{"formula": "Ta₂NiSi₂", "sg": "Immm", "xc": "optPBE-vdW", "formation energy from the elements [eV/atom]": -0.56}
{"formula": "NbSnSSe₃", "sg": "P3m1", "xc": "MN15-L", "D(E) averaged from about 0.2 eV below to about 0.2 eV above EF [states/eV per atom]": 0.419}
{"formula": "Hf₂Al", "sg": "I4/mcm", "xc": "hybrid DFT (HSE06)", "atomic volume [A^3/atom]": 20.5}
{"formula": "infinite-layer LaNiO₂", "case": "-1% biaxial strain in the (100) plane", "xc": "LDA (VWN)", "net spin moment [Bohr magnetons per atom]": 0.00}